| Crystal | Space group | Functional | Result |
|---|---|---|---|
| InAl4S7 | Pmn21 | r2SCAN meta-GGA | field gradient Vzz (In) 1.93 ×10²¹ V/m²; field gradient's asymmetry (In) 0.76; quadrupole coupling size (In) 36.1 MHz; highest NQR line (In) 5.72 MHz |
| Mg$_2$Pd$_3$Ag$_3$ | Pmmm, #47 | r2SCAN meta-GGA | field gradient Vzz (Mg) 0.41 ×10²¹ V/m²; field gradient's asymmetry (Mg) 0.70; quadrupole coupling size (Mg) 1.96 MHz; highest NQR line (Mg) 0.546 MHz |
| V4Rh5Sb5 | I-4 | r2SCAN meta-GGA | field gradient Vzz (V) 0.78 ×10²¹ V/m²; field gradient's asymmetry (V) 0.52; quadrupole coupling size (V) 0.979 MHz; highest NQR line (V) 0.204 MHz |
| HfZnIn | P-6m2, #187 | r2SCAN meta-GGA | field gradient Vzz (Hf) -30.5 ×10²¹ V/m²; field gradient's asymmetry (Hf) 0.00; quadrupole coupling size (Hf) 2486 MHz; highest NQR line (Hf) 533 MHz; field gradient Vzz (Zn) 1.18 ×10²¹ V/m²; field gradient's asymmetry (Zn) 0.00 |
| Ti$_2$C | Pnma, #62 | r2SCAN meta-GGA | field gradient Vzz (C) 0.51 ×10²¹ V/m²; field gradient's asymmetry (C) 0.09 |
| InPO$_4$·H$_2$O | P-1, #2 | r2SCAN meta-GGA | field gradient Vzz (In) 5.47 ×10²¹ V/m²; field gradient's asymmetry (In) 0.23; quadrupole coupling size (In) 102 MHz; highest NQR line (In) 17.0 MHz; field gradient Vzz (P) 1.63 ×10²¹ V/m²; field gradient's asymmetry (P) 0.71 |
| Y3Sc2Sb3 | P63/mcm | r2SCAN+rVV10 | field gradient Vzz (Y) -3.20 ×10²¹ V/m²; field gradient's asymmetry (Y) 0.61; field gradient Vzz (Sc) -0.08 ×10²¹ V/m²; field gradient's asymmetry (Sc) 0.00; quadrupole coupling size (Sc) 0.413 MHz; highest NQR line (Sc) 0.088 MHz |
| Ag1 F6 Pu1 | P-31c | r2SCAN+U | field gradient Vzz (Ag) -3.00 ×10²¹ V/m²; field gradient's asymmetry (Ag) 0.00; field gradient Vzz (F) 9.09 ×10²¹ V/m²; field gradient's asymmetry (F) 0.12 |
| Sc$_2$NiPt | P4/mmm, #123 | r2SCAN meta-GGA | field gradient Vzz (Sc) 0.13 ×10²¹ V/m²; field gradient's asymmetry (Sc) 0.00; quadrupole coupling size (Sc) 0.673 MHz; highest NQR line (Sc) 0.144 MHz; field gradient Vzz (Ni) 0.32 ×10²¹ V/m²; field gradient's asymmetry (Ni) 0.00 |
| NaGaThCl$_6$ | P4$_2$nm, #102 | r2SCAN+rVV10 | field gradient Vzz (Na) 0.084 ×10²¹ V/m²; field gradient's asymmetry (Na) 0.80; quadrupole coupling size (Na) 0.210 MHz; highest NQR line (Na) 0.116 MHz; field gradient Vzz (Ga) 0.71 ×10²¹ V/m²; field gradient's asymmetry (Ga) 0.58 |
| inverse spinel NiGa$_2$O$_4$ | Imma, #74 | r2SCAN+U | field gradient Vzz (Ni) 1.49 ×10²¹ V/m²; field gradient's asymmetry (Ni) 0.06; quadrupole coupling size (Ni) 5.85 MHz; highest NQR line (Ni) 2.93 MHz |
| pyrochlore Yb$_2$Ti$_2$O$_7$ | - | r2SCAN meta-GGA | field gradient Vzz (Ti) 5.07 ×10²¹ V/m²; field gradient's asymmetry (Ti) 0.00; quadrupole coupling size (Ti) 30.3 MHz; highest NQR line (Ti) 6.49 MHz |
| Mn$_2$ZrSe$_4$ | P4$_1$22, #91 | r2SCAN meta-GGA | field gradient Vzz (Zr) 1.12 ×10²¹ V/m²; field gradient's asymmetry (Zr) 0.60; quadrupole coupling size (Zr) 4.76 MHz; highest NQR line (Zr) 1.35 MHz |
| Ba$_6$As$_2$PCl$_3$ | C2/m, #12 | r2SCAN+rVV10 | field gradient Vzz (As) 3.55 ×10²¹ V/m²; field gradient's asymmetry (As) 0.01; quadrupole coupling size (As) 26.7 MHz; highest NQR line (As) 13.4 MHz; field gradient Vzz (P) 1.39 ×10²¹ V/m²; field gradient's asymmetry (P) 0.02 |
| La2Cu3Zn2 | C2/m | r2SCAN meta-GGA | field gradient Vzz (La) -2.21 ×10²¹ V/m²; field gradient's asymmetry (La) 0.39; quadrupole coupling size (La) 11.0 MHz; highest NQR line (La) 2.32 MHz; field gradient Vzz (Zn) 5.57 ×10²¹ V/m²; field gradient's asymmetry (Zn) 0.64 |
| CaTa$_6$C$_3$S$_6$ | C2/m, #12 | r2SCAN meta-GGA | field gradient Vzz (Ca) -2.63 ×10²¹ V/m²; field gradient's asymmetry (Ca) 0.00; quadrupole coupling size (Ca) 2.60 MHz; highest NQR line (Ca) 0.557 MHz |